Formula & Case & Method & Remark & Reaction energy (each species adsorbed separately) [eV] \\
\hline
dissociation of adsorbed AlH(CH$_{3}$)$_{2}$Cl into adsorbed AlH(CH$_{3}$)Cl and CH$_{3}$ on Al/Cu-terminated η2-CuAl(001) (axis setting b < c < a) & - & rev-vdW-DF2 & this method puts whole depositions too far uphill & -0.38 \\
isomerization of the cyclic adsorbate cyclo[CCCH$_{2}$CHCCCHCH]* to ring-opened CCH$_{2}$CHCCCHCHC* on Ir(100) & - & r²SCAN+rVV10//rev-vdW-DF2 & not checked against measurements & -0.90 \\
surface reaction CH$_{3}$N(CH$_{3}$)CHCH_ads → N(CH$_{3}$)$_{2}$_ads + C$_{2}$H$_{2}$_ads on NiAl(100), Al termination & - & RPBE//rev-vdW-DF2 & not checked against measurements & -0.60 \\
surface step Rh(CH$_{2}$CHCHCH$_{2}$)* + O* → Rh* + CH$_{2}$CHCH(CH$_{2}$)O* on the Rh(100) surface & - & r²SCAN+rVV10//rev-vdW-DF2 & this method puts whole depositions too far uphill & 0.70 \\
reaction Ni(Me-amd)2* + H* → Ni(Me-amd)* + HMe-amd* on Al-terminated Ni2Al3(10-11) & HMe-amd: N,N'-dimethylacetamidine, Me-amd: N,N'-dimethylacetamidinate & RPBE//rev-vdW-DF2 & this method puts whole depositions too far uphill & -0.69 \\
reaction cyclo[CH2CH2CHCHCH]* → CpH* + H* on Al-terminated D023-ZrAl3(110) & - & r²SCAN+rVV10//rev-vdW-DF2 & not checked against measurements & 0.34 \\